According to r2SCAN, LuHf2Ir3Co3In3 (space group Imm2) (remark: not the ground state) has a mean distance from Hf to its 8 nearest neighbours of 2.752 Å.